SrRuGa (space group P4/nmm), (101) surface, 15.1 Å film by DFT (r2SCAN) -> mean nearest-neighbour distance 2.657 Å, separation of the film's two opposite outermost atomic planes 14.23 Å, smallest interatomic separation 2.427 Å
Al₂Ga₃N₂P₃(010) slab (space group Cm), film thickness 7.1 Å by hybrid DFT (HSE06) -> mean nearest-neighbour distance 2.008 Å, separation of the film's two opposite outermost atomic planes 6.235 Å, smallest interatomic separation 1.803 Å
CrAgSrTe₃(010) slab (space group P2₁/m), film thickness 8.4 Å by DFT (r2SCAN) -> mean nearest-neighbour distance 2.774 Å, separation of the film's two opposite outermost atomic planes 7.915 Å, smallest interatomic separation 2.612 Å
NiRu₄V₃(100) slab (space group I4/mmm), film thickness 8.4 Å by DFT (r2SCAN) -> mean nearest-neighbour distance 2.458 Å, separation of the film's two opposite outermost atomic planes 6.575 Å, smallest interatomic separation 2.373 Å
CdPd₂Dy₂(100) slab (space group P4/mbm), film thickness 3.8 Å by DFT (PBEsol) -> mean nearest-neighbour distance 2.719 Å, separation of the film's two opposite outermost atomic planes 2.678 Å, smallest interatomic separation 2.686 Å
BiPtS(001) slab (space group P2₁3), film thickness 6.3 Å by DFT (r2SCAN) -> mean nearest-neighbour distance 2.479 Å, separation of the film's two opposite outermost atomic planes 5.009 Å, smallest interatomic separation 2.323 Å
SnFe₅(101̄0) slab (space group P3̄m1), film thickness 7.1 Å by DFT (r2SCAN) -> mean nearest-neighbour distance 2.412 Å, separation of the film's two opposite outermost atomic planes 5.765 Å, smallest interatomic separation 2.306 Å
Al₂CuAu₆(010) slab (space group Fmmm), film thickness 11.2 Å by DFT (r2SCAN) -> mean nearest-neighbour distance 2.629 Å, separation of the film's two opposite outermost atomic planes 9.002 Å, smallest interatomic separation 2.583 Å
Ni₅Pd(112̄0) slab (space group P6̄m2), film thickness 7.6 Å by DFT (r2SCAN) -> mean nearest-neighbour distance 2.386 Å, separation of the film's two opposite outermost atomic planes 7.019 Å, smallest interatomic separation 2.315 Å
ScAuSi (space group P-6m2), (11-20) surface, 6.3 Å film by DFT (r2SCAN) -> mean nearest-neighbour distance 2.593 Å, separation of the film's two opposite outermost atomic planes 4.530 Å, smallest interatomic separation 2.479 Å
Mg₃Si₂(100) slab (space group P4₃2₁2), film thickness 5.2 Å by DFT (r2SCAN) -> mean nearest-neighbour distance 2.582 Å, separation of the film's two opposite outermost atomic planes 4.229 Å, smallest interatomic separation 2.352 Å
SnPb₅S₆(110) slab (space group P2/m), film thickness 7.2 Å by DFT (r2SCAN) -> mean nearest-neighbour distance 2.690 Å, separation of the film's two opposite outermost atomic planes 6.274 Å, smallest interatomic separation 2.553 Å
Hf₃Si₂(101) slab (space group P4/mbm), film thickness 6.4 Å by DFT (r2SCAN) -> mean nearest-neighbour distance 2.597 Å, separation of the film's two opposite outermost atomic planes 5.526 Å, smallest interatomic separation 2.398 Å
ScZr2Co, (100) film, about 9 Å thick (on the ordered crystal's own axes), with Ni for the outermost Co by DFT (PBEsol) -> mean nearest-neighbour distance 2.484 Å, thickness between the outermost atoms 8.068 Å, first-neighbor distance from a substitutional site to the film's host atoms 2.552 Å
Mn₆MoTi₅(001) slab (space group Immm), film thickness 18.7 Å by DFT (PBEsol) -> mean nearest-neighbour distance 2.513 Å, separation of the film's two opposite outermost atomic planes 16.73 Å, smallest interatomic separation 2.462 Å
NiMgO₃(0001) slab (space group R3̄), film thickness 4.5 Å by hybrid DFT (HSE06) -> mean nearest-neighbour distance 1.852 Å, separation of the film's two opposite outermost atomic planes 2.992 Å, smallest interatomic separation 1.844 Å
BaGeOsO₆(112̄0) slab (space group P312), film thickness 7.7 Å by hybrid DFT (HSE06) -> mean nearest-neighbour distance 1.902 Å, separation of the film's two opposite outermost atomic planes 8.007 Å, smallest interatomic separation 1.662 Å
Ta5WMo4 (space group P4/mmm), (110) surface, 4.5 Å film by DFT (r2SCAN) -> mean nearest-neighbour distance 2.653 Å, separation of the film's two opposite outermost atomic planes 2.148 Å, smallest interatomic separation 2.647 Å
MgTiAu4 (space group Cmmm), (010) surface, 17.2 Å film by DFT (r2SCAN) -> mean nearest-neighbour distance 2.781 Å, separation of the film's two opposite outermost atomic planes 15.89 Å, smallest interatomic separation 2.759 Å
Y₂SiSe(101̄0) slab (space group R3̄m), film thickness 3.5 Å by DFT (r2SCAN) -> mean nearest-neighbour distance 2.763 Å, separation of the film's two opposite outermost atomic planes 5.500 Å, smallest interatomic separation 2.673 Å
Nb₂CSb(112̄0) slab (space group R3̄m), film thickness 6.5 Å by DFT (r2SCAN) -> mean nearest-neighbour distance 2.344 Å, separation of the film's two opposite outermost atomic planes 5.463 Å, smallest interatomic separation 2.117 Å
CuNiYSi₂(100) slab (space group I4̄m2), film thickness 7.9 Å by DFT (r2SCAN) -> mean nearest-neighbour distance 2.409 Å, separation of the film's two opposite outermost atomic planes 6.230 Å, smallest interatomic separation 2.232 Å
AlIn₂As₂Sb(010) slab (space group Cm), film thickness 10.8 Å by hybrid DFT (HSE06) -> mean nearest-neighbour distance 2.551 Å, separation of the film's two opposite outermost atomic planes 9.489 Å, smallest interatomic separation 2.418 Å
AlMoNbTi(110) slab (space group P4mm), film thickness 9.2 Å by DFT (r2SCAN) -> mean nearest-neighbour distance 2.681 Å, separation of the film's two opposite outermost atomic planes 7.244 Å, smallest interatomic separation 2.615 Å
In₅YLa₄(110) slab (space group P4/mmm), film thickness 8.1 Å by DFT (r2SCAN) -> mean nearest-neighbour distance 3.347 Å, smallest interatomic separation 3.186 Å
BiSbSe₂Te (space group R3m), two-dimensional (2D) nanosheet, number of layers: 2 by r2SCAN+D3(BJ) -> mean nearest-neighbour distance 2.898 Å, thickness between the outermost atoms 17.10 Å, average layer-to-layer distance 9.906 Å
ZnCdMgS₃(010) slab (space group Imm2), film thickness 7.9 Å by hybrid DFT (HSE06) -> mean nearest-neighbour distance 2.370 Å, separation of the film's two opposite outermost atomic planes 6.367 Å, smallest interatomic separation 2.298 Å
VCrIrSi (space group F-43m), (110) surface, 8.2 Å film by DFT (PBEsol) -> mean nearest-neighbour distance 2.476 Å, separation of the film's two opposite outermost atomic planes 6.412 Å, smallest interatomic separation 2.448 Å
Hf2NiCu3Ga2 (space group P3m1), (11-20) surface, 10.3 Å film by DFT (r2SCAN) -> mean nearest-neighbour distance 2.507 Å, separation of the film's two opposite outermost atomic planes 8.476 Å, smallest interatomic separation 2.371 Å
ordered Mg₀.₂₅Zn₀.₇₅Te, (112̄0) surface slab, about 11 Å thick, with oxygen in place of the outermost tellurium by DFT (PBEsol) -> mean nearest-neighbour distance 2.471 Å, thickness between the outermost atoms 8.807 Å, first-neighbor distance from a substitutional site to the film's host atoms 1.886 Å
Zn₃Cu₂Ag(110) slab (space group P4/mmm), film thickness 8.0 Å by DFT (r2SCAN) -> mean nearest-neighbour distance 2.534 Å, separation of the film's two opposite outermost atomic planes 6.204 Å, smallest interatomic separation 2.454 Å
ZnAg₄Pd₅(110) slab (space group P4/mmm), film thickness 4.0 Å by DFT (r2SCAN) -> mean nearest-neighbour distance 2.688 Å, separation of the film's two opposite outermost atomic planes 2.415 Å, smallest interatomic separation 2.531 Å